Simulation summary

Crystal & Symmetry & System & Method & Remark & E_vac − E_CBM [eV] \\
\hline
Ba2BiSbO6 & C2/m & (010) surface, 9.0 Å film & HSE & - & 3.53 \\
In2Ga2STe3 & R3m & (11-20) surface, 4.1 Å film & HISS & - & 4.46 \\
BeH2(110) & I-42d & 5.6 Å slab & LDA & - & 2.32 \\
Sn2Ge3SeTe4(100) & Imm2 & 8.4 Å slab & HSE & doubtful & 3.89 \\